Calculated properties

a-HfO2 (6.7 OH/nm²), reaction O-H* + HfCl4 → O-HfCl3* + HCl at a full inhibitor layer of 2,2,6,6-tetramethyl-3,5-heptanedione (enol) (bound by Hthd + OH* → C11H19O2* + H2O; 1.7 per nm²), less one molecule per cell,, simulation cell cross-section 1.19 nm² / HSE06-D3(BJ)//r²SCAN+rVV10 (remark: not checked against measurements; one patch of a glass that a learned potential made) / ΔEr for non-interacting reactants going to non-interacting products: -1.66 eV